Computed values

* GaAlNAs (space group P3m1, #156): DFT-PBE energy of formation -0.2 eV per atom
* FeCoB2 (space group Amm2), +1% uniaxial strain along [100]: SevenNet-0 (machine-learned potential) energy relative to the unstrained cell 0.432 meV/atom, uniaxial stress, positive in tension 1.865 GPa
* CdZnS2 (space group P3m1, #156), +3% biaxial strain in the (10-10) plane: DFT-PBEsol mean electron mass 0.13 electron masses
* Na2Al2SiAs (space group P4mm, #99): revTPSS calculated band gap 0.0 eV
* Na6GeTe (space group P-6m2, #187): PET-OMat-S (machine-learned potential) elastic constant C44 5.93 GPa
* Pb3Hf2SnO9 (space group P4/mmm, #123), at 3 GPa: CHGNet 0.3.0 (machine-learned potential) volume 14 Å³ per atom
* Li2VNbO6 (space group R3, #146): PET-OMAD-S (machine-learned potential) (remark: without LO-TO splitting) top optical phonon 876 cm⁻¹
* Sc3LuN (space group Pm-3m): PET-OMat-S (machine-learned potential) volume 20 Å³ per atom
* Ba2BiTaO6 (space group Fm-3m, #225): DFT-PBE hole mass (harmonic mean over directions) 0.352 m_e
* GeSi3C4 (space group P3m1, #156): DFT (LDA) energy of formation -0.1 eV per atom
* CaGa2As2 (space group R-3m, #166), -1% uniaxial strain along [11-20]: DFT-PBE mean transverse strain 0.228 %
* MnNi3Ge2O8 (space group Pmc21, #26): PBE+U volume 11 Å³ per atom
* CoPtNi6Si8 (space group Pm, #6): PET-OMat-S (machine-learned potential) energy of formation -0.5 eV per atom
* CuSi2 (space group I4/mcm): optB86b-vdW density of states within about 0.2 eV of the Fermi level 0.409 states/eV per atom
* ZrS2 (space group Fm-3m): DFT-PBE density 4.202 g/cm³, mean distance to the nearest neighbour 2.711 Å, lattice constant a 6.262 Å, mean distance from the S site to its 4 nearest neighbours 2.711 Å [lab value: ZrS2 (C6 (CdI2 type), P-3m1): density = 3.87 g/cm³ (298 K)]
* HfPd2 (space group I4/mmm, #139), +1.6% biaxial strain in the (001) plane: PET-OMAD-S (machine-learned potential) energy relative to the unstrained cell 6.030 meV/atom, mean in-plane stress, positive in tension 3.602 GPa
* Cs6AuCuO2 (space group P-6m2, #187): DFT-PBEsol energy of formation -0.6 eV per atom
* Cs2Ge2Cl3Br3 (space group Cm, #8), +2.25% shear strain between [001] and [010]: revPBE (remark: doubtful: the gap is so narrow that the bands may be inverted) mean electron mass 0.09 electron masses
* Pd2SbHg (space group Fm-3m, #225): SevenNet-l3i5 (machine-learned potential) lowest optical phonon at the zone centre (negative if imaginary) 55.43 cm⁻¹
* Ga3AlAs4 (space group Pm), -1% biaxial strain in the (001) plane: DFT-PBEsol lattice constant a 6.870 Å, lattice constant b 3.975 Å, lattice constant c 13.27 Å, density 4.912 g/cm³, mean distance to the nearest neighbour 2.443 Å, shortest distance from Ga to its first shell of neighbours 2.443 Å
* H2NiO2 (space group P-3m1, #164), at 2 GPa: LDA+U lowest optical phonon at the zone centre (negative if imaginary) 362.9 cm⁻¹
* CdZnSeTe (space group R3m, #160), +1.6% biaxial strain in the (0001) plane, other dimensions held: PET-MAD-S 1.6 (machine-learned potential) lowest optical phonon at the zone centre (negative if imaginary) 39.68 cm⁻¹
* B5P3As2 (space group R3m), +3% biaxial strain in the (0001) plane: DFT-r2SCAN volume 13 Å³ per atom
* orthorhombic magnesium germanium nitride (space group Pna21, #33): TPSS mean electron mass 0.23 electron masses